First-principles data

| Crystal | Case | Method | Remark | Initial-state ΔBE(Ga 1s) vs. the Ga mean in the defect-free film [eV] | Initial-state Ga 1s core-level shift (CLS) from the same atom's binding energy in the pristine structure [eV] |
|---|---|---|---|---|---|
| a-InGaZnO₄ model prepared by cooling at 3 K/ps | Ga atom (bonded to 4 O; 3.99 Å from the defect) at an O vacancy (charge 0; the missing O was bonded to 1 Ga and 2 Zn; nearest metals Zn at 1.5 Å, Ga at 1.7 Å, Zn at 1.9 Å, Zn at 3.2 Å and Zn at 3.5 Å) | r²SCAN | not checked against measurements; a learned potential made the glass; with the core hole its sign may differ | 0.02 | 0.02 |